| formula | system | functional | remark | enthalpy at 298 K relative to the separated reactants [kJ/mol] |
|---|---|---|---|---|
| the product complex of the gas-phase reaction Mo(N(CH3)2)4 + cyclo[NHSiH2NHSiH2] → Mo(cyclo[NSiH2NHSiH2])(N(CH3)2)3 + HN(CH3)2 | singlet; second reactant: a molecular model of a silazane ring of two Si; surface modeled: silicon nitride | r2SCAN-D4//ωB97X-D3(BJ) | not checked against measurements; a structure keeps a stray imaginary mode | -39.0 |
| reactant complex of the gas-phase protolysis WO$_2$Cl$_2$ + CH$_3$C(O)OH → WO$_2$(CH$_3$C(O)O)Cl + HCl | singlet | PW6B95-D3(BJ)//ωB97X-D3(BJ) | not checked against measurements | -63.3 |
| initial complex formed between NiCl$_2$ and CH$_3$SH in the gas phase before protolytic cleavage to Ni(CH$_3$S)Cl and HCl | triplet | r2SCAN-D4//ωB97X-D3(BJ) | not checked against measurements | -99.5 |
| reactant-side complex (gas-phase ligand exchange, CoCl$_2$ + Si$_2$H$_6$ → CoHCl + SiH$_3$SiH$_2$Cl) | quartet | r2SCAN-D4//ωB97X-D3(BJ) | not checked against measurements | -47.8 |
| initial complex formed between SnClF and HF in the gas phase before protolytic cleavage to SnF$_2$ and HCl | singlet | ωB97M-V//ωB97X-D3(BJ) | not checked against measurements | -36.6 |
| pre-reactive complex of the abstraction Ga(C$_2$H$_5$)$_3$ + CF$_3$ → Ga(C$_2$H$_4$)(C$_2$H$_5$)$_2$ + CHF$_3$ in the gas phase | doublet | ωB97M-V//ωB97X-D3(BJ) | not checked against measurements | -12.6 |
| intermediate complex on the reactant side of the transition state for the gas-phase insertion Ta(CH$_3$)$_3$Cl$_2$ + SiHCl → Ta(SiHClCH$_3$)(CH$_3$)$_2$Cl$_2$ | singlet | PW6B95-D3(BJ)//ωB97X-D3(BJ) | not checked against measurements | -85.4 |
| reactant complex of the gas-phase protolysis Ni(EtCp)2 + N2H4 → Ni(NH2NH)(EtCp) + EtCpH | triplet; EtCpH: 1-ethylcyclopentadiene | ωB97M-V//ωB97X-D3(BJ) | not checked against measurements | -14.8 |
| product complex of the gas-phase silylation MoH2Cp2 + Si2Cl6 → MoH(SiCl3)Cp2 + SiHCl3 | singlet | ωB97M-V//ωB97X-D3(BJ) | not checked against measurements | -121.6 |
| product complex of the gas-phase ligand exchange In(CH3)3 + Al(N(CH3)2)3 → In(N(CH3)2)(CH3)2 + Al(N(CH3)2)2(CH3) | singlet | PBE0-D3(BJ)//ωB97X-D3(BJ) | not checked against measurements | -176.7 |
| complex between the products Ni(CH$_2$CHCH$_2$)I and CH$_3$CHCH$_2$ of the gas-phase Ni(CH$_2$CHCH$_2$)$_2$ + HI protolysis | singlet | PBE0-D3(BJ)//ωB97X-D3(BJ) | not checked against measurements | -137.2 |
| entrance-channel complex of the gas-phase SiH$_3$N(CH$_3$)$_2$ + Br → SiH$_2$N(CH$_3$)$_2$ + HBr abstraction | doublet | PW6B95-D3(BJ)//ωB97X-D3(BJ) | not checked against measurements | -61.6 |
| entrance-channel complex of the gas-phase In(CH$_3$)$_3$ + O → In(CH$_2$)(CH$_3$)$_2$ + OH abstraction | triplet | PBE0-D3(BJ)//ωB97X-D3(BJ) | not checked against measurements | -102.9 |
| reactant complex of the gas-phase protolysis Al(CH3CH(CH3)O)(CH3)2 + N2H4 → Al(CH3CH(CH3)O)(NH2NH)(CH3) + CH4 | singlet | ωB97M-V//ωB97X-D3(BJ) | not checked against measurements | -108.2 |
| complex between the products WH$_2$(O)F$_2$ and HF of the gas-phase WH(O)F$_3$ + H$_2$ protolysis | singlet | ωB97M-V//ωB97X-D3(BJ) | not checked against measurements | 77.1 |
| intermediate of the gas-phase reaction Ru(C2H5)Cp(CO)2 + C6H5OH → Ru(OC6H5)Cp(CO)2 + C2H6 | singlet, in which the incoming O or N is bound to a CO's carbon; second reactant: a molecular model of a phenolic hydroxyl; surface modeled: an oxidised carbon mask, or a resist | PW6B95-D3(BJ)//ωB97X-D3(BJ) | not checked against measurements | 65.8 |
| the reactant complex of the gas-phase oxidative addition RhCl3 + HBr → RhHBrCl3 | singlet | PW6B95-D3(BJ)//ωB97X-D3(BJ) | not checked against measurements; a ground state's spin is unsure | -48.1 |
| product complex of the gas-phase protolysis Ru(acac)3 + HCl → Ru(acac)2Cl + Hacac | doublet; Hacac: acetylacetone (enol), acac: acetylacetonate | r2SCAN-D4//ωB97X-D3(BJ) | not checked against measurements | -38.7 |
| the product complex of the gas-phase ligand exchange ReCl5 + AlH(CH3)2 → ReHCl4 + Al(CH3)2Cl | triplet | r2SCAN-D4//ωB97X-D3(BJ) | not checked against measurements; strong spin-orbit coupling is left out | -210.4 |
| reactant complex of the gas-phase ligand exchange Mo(CH2CHCH2)Cp(CO)2 + AlH(CH3)2 → MoHCp(CO)2 + Al(CH2CHCH2)(CH3)2 | singlet | ωB97M-V//ωB97X-D3(BJ) | not checked against measurements | -49.1 |
| the product complex of the gas-phase ligand exchange Cu(dmap)2 + Al(CH3)2Cl → Cu(dmap)Cl + Al(dmap)(CH3)2 | doublet; dmap: 1-dimethylamino-2-propoxide | PBE0-D3(BJ)//ωB97X-D3(BJ) | not checked against measurements | -233.8 |
| the product complex of the gas-phase protolysis Pt(CH3O)F5 + CH3OH → Pt(CH3O)2F4 + HF | triplet | ωB97M-V//ωB97X-D3(BJ) | not checked against measurements; a species has a lower, rearranged form; strong spin-orbit coupling is left out | -157.2 |
| product adduct in the gas-phase ligand-exchange reaction of SnCl$_2$ with AlH(CH$_3$)$_2$ to give SnHCl and Al(CH$_3$)$_2$Cl | singlet | r2SCAN-D4//ωB97X-D3(BJ) | not checked against measurements | -151.0 |
| the reactant complex of the gas-phase protolysis MoH(CH3O)Cp2 + CH3OH → Mo(CH3O)2Cp2 + H2 | singlet | r2SCAN-D4//ωB97X-D3(BJ) | not checked against measurements | -45.5 |
| reactant complex of the gas-phase ligand exchange PtH(CH3)2Cp + AlH3 → PtH2(CH3)Cp + AlH2(CH3) | singlet | PW6B95-D3(BJ)//ωB97X-D3(BJ) | not checked against measurements | -58.3 |
| the reactant complex of the gas-phase abstraction Ru(EtCp)(dmpd) + F → Ru(cyclo[C(CHCH3)CHCHCHCH])(dmpd) + HF | doublet; dmpd: 2,4-dimethylpentadienyl | ωB97M-V//ωB97X-D3(BJ) | not checked against measurements | -241.4 |
| reactant-side complex (gas-phase ligand exchange, HfH$_3$F + AlH$_3$ → HfH$_4$ + AlH$_2$F) | singlet | PW6B95-D3(BJ)//ωB97X-D3(BJ) | not checked against measurements | -181.5 |
| the product complex of the gas-phase ligand exchange RuHF4 + BH3 → RuH2F3 + BH2F | quartet | PBE0-D3(BJ)//ωB97X-D3(BJ) | not checked against measurements | -67.6 |
| initial complex formed between MoBr$_4$ and HCOOH in the gas phase before protolytic cleavage to Mo(HCOO)Br$_3$ and HBr | triplet | ωB97M-V//ωB97X-D3(BJ) | not checked against measurements | -61.9 |
| product complex of the gas-phase ligand exchange Ti(N(CH3)2)2Cl2 + SiH2Cl2 → Ti(N(CH3)2)Cl3 + SiH2ClN(CH3)2 | singlet | PW6B95-D3(BJ)//ωB97X-D3(BJ) | not checked against measurements | -62.5 |
| the reactant complex of the gas-phase abstraction Ti(CH3)Cl3 + SiH3 → Ti(CH3)Cl2 + SiH3Cl | doublet | PW6B95-D3(BJ)//ωB97X-D3(BJ) | not checked against measurements | -22.5 |
| reactant complex of the gas-phase reaction Ru(cyclo[CHCHCHCHN])(EtCp) + Si(OH)3(Si(OH)3) → Ru(Si(OH)3)(EtCp) + Si(OH)3(cyclo[NCHCHCHCH]) | singlet; second reactant: a molecular model of an oxygen vacancy, which is an Si-Si bond; surface modeled: silica | ωB97M-V//ωB97X-D3(BJ) | not checked against measurements | -57.5 |